DFT results

gaseous RuH(dmbd)(CH3)(CO)2 (dmbd: 2,3-dimethylbutadiene) was studied in ωB97X-D3(BJ) (remark: a species has a lower, rearranged form), where its molecular dipole moment equals 2.88 D. Within scalar-relativistic r²SCAN, the bromine–tellurium neutral-atom pair in isolation (lowest electronic state located, positive if the negative end points away from Te) is found to have a dipole moment at R = 2.2 Å of -0.03 D and a dipole moment at R = 2.4 Å of 0.67 D. Within rev-vdW-DF2, gaseous Hf(C5Me5)(C6H13N2)(Me)2 (C6H13N2 has SMILES CCN=C(C)[N-]CC) (from the crystal with space group P212121, 4 formula units per primitive cell) is found to have a molecular dipole moment of 3.62 D, an average Hf–N bond length of 2.248 Å and an average Hf–C bond length of 2.432 Å. gaseous SnCl(NH2)2 (name: diamidochlorotin) was studied in ωB97M-V without VV10//ωB97X-D3(BJ), where its molecular dipole moment equals 3.62 D.